{"compound": "α-quartz O2Si", "space_group": "P3_221", "system": "(F_O + Hf_Si) complex, total magnetic moment 0 μB for q = +1 and 1 μB for q = 0, metastable configuration at q = +1", "method": "r²SCAN", "remark": "it has rearranged away from the named sites; one charge is never the lowest (negative U); the carrier changes its orbital on the way; one vibration describes it poorly; from an extrapolated curve; such barriers missed their lab check, and real ones can be far lower", "Marcus-theory energy barrier to electron capture, initial charge +1 [eV]": 0.16, "non-radiative hole-capture barrier by Marcus theory, starting from charge state 0 [eV]": 0.07}
{"compound": "amorphous In-Ga-Zn oxide (In:Ga:Zn = 2:1:3)", "system": "O atom (bonded to 1 In, 1 Ga and 2 Zn; 3.11 Å from the defect) at interstitial H (charge -1; as H on metal; nearest metals Ga at 1.6 Å, In at 1.9 Å, Zn at 2.7 Å, Zn at 3.0 Å and Ga at 3.2 Å)", "method": "r²SCAN", "remark": "such values missed their lab check; a learned potential made the glass; usually not the lowest form at this charge", "¹⁷O quadrupole coupling constant (C_Q) [MHz]": 2.60, "asymmetry parameter η of the electric field gradient tensor": 0.86}
{"compound": "non-crystalline Ga-Zn oxide of metal composition Ga:Zn = 2:1", "system": "O atom (bonded to 2 Ga and 1 Zn; 3.45 Å from the defect) at an O vacancy holding one H (charge +1; as H on metal; the missing O was bonded to 3 Ga; nearest metals Ga at 1.8 Å, Ga at 1.9 Å, Ga at 2.8 Å, Ga at 3.5 Å and Ga at 3.7 Å)", "method": "r²SCAN", "remark": "such values missed their lab check; a learned potential made the glass; includes a lasting rearrangement of the glass", "¹⁷O quadrupole coupling constant (C_Q) [MHz]": -5.28, "asymmetry parameter η of the electric field gradient tensor": 0.82}
{"compound": "CSi", "space_group": "P6_3mc", "system": "Cr_Si at the C-core 30° Shockley partial in the basal plane, 4H polytype, Burgers vector 1/3⟨1-100⟩, line along ⟨11-20⟩, glide plane (0001), core structure: glide set, with its core atoms paired along the line, one defect per 12.3 Å of line", "method": "r²SCAN", "distance between Cr and its closest neighboring atom at the core, charge -1 [Å]": 2.02, "Löwdin atomic charge of Cr at the dislocation core (defect charge state -1) [e]": 1.06, "Hirshfeld μ(Cr), core site, charge state -1 [Bohr magnetons]": 2.73, "lowest-energy site to core center distance (q = -1) [Å]": 1.4, "ΔV/V (Voronoi) of its most favorable site in the clean core (q = -1) [%]": 11.6}
{"compound": "Si–O bond cleavage in water of the SiON model cluster Si(NH2)(OH)2–OSiH3 by HF2⁻ accompanied by NH4⁺", "system": "3 extra explicit H2O, [preassociated etchant] = 1 M, associative mechanism", "method": "ωB97M-V/C-PCM//B3LYP-D4", "remark": "this method missed its lab check", "free energy of the pre-reaction complex with respect to the isolated reactants at 25 °C [kJ mol⁻¹]": 9.7, "Gibbs free energy change at 25 °C from the separated reactants to transition state 1 (Si-F bond-forming step) [kJ mol⁻¹]": 28.5, "ΔG(INT1, adduct) at 25 °C relative to separated reactants [kJ mol⁻¹]": -26.8, "Gibbs energy of the Si–F bond-forming transition state (TS2) at 25 °C measured from the reactants at infinite separation [kJ mol⁻¹]": 19.2, "ΔG of the second intermediate vs. separated reactants (adduct, 25 °C) [kJ mol⁻¹]": -23.9, "Gibbs free energy of TS3 (Si-O bond cleavage) relative to the separated reactants at 25 °C [kJ mol⁻¹]": 34.5}
{"compound": "a Ge dangling bond (backed by three O) near the interface of GeO2 on Ge(111)", "system": "5.9 Å into the amorphous GeO2 from interface 2, Fermi level at the VBM of Ge, against H2 molecules", "method": "HSE06", "remark": "one site in one model; its depth differs with its charge; not checked against measurements", "formation energy relative to the H-passivated site (q = +1) [eV]": 0.93}
{"compound": "ordered In0.25Al0.75P", "space_group": "P-43m", "system": "Zr_Al, alloy with an ordered atomic arrangement", "method": "HSE06", "remark": "less sure for a partly filled d or f shell; the host's gap may be too narrow; this method missed its lab check", "trap level Et − Ev (+/0) [eV]": 1.63, "trap depth Ec − Et (+/0) [eV]": 0.77}
{"compound": "interface diffusion of Ti along the Cu(111)‖3C-SiC(111) coincidence interface (Si-terminated 3C-SiC)", "system": "13:9 coincidence cell, rotation angle 13.9°, SiC strained by -1.4% and -1.4%", "method": "PBEsol", "remark": "the same calculation in r2SCAN missed its lab check; an idealized interface", "E_segr vs the solute in its ground-state site in bulk Cu (<0 = bound) [eV]": -0.90}